With DFT (PBEsol), we obtain for a neutral vacant N site (next to 1 In and 5 Sc) in Sc₅In₂N₇ [C2/m, no. 12] (pure-element reservoirs, 42-atom supercell) (remark: doubtful: it includes the strain energy of another functional's geometry) an energy of formation of 2.9 eV.
With revPBE, we obtain for a (100)-oriented surface of K₂S₃ (potassium trisulfide) [Cmc2₁, no. 36] (10.7-Å-thick slab) (remark: doubtful: it includes the strain energy of another functional's geometry) a surface formation energy of 0.2 J/m².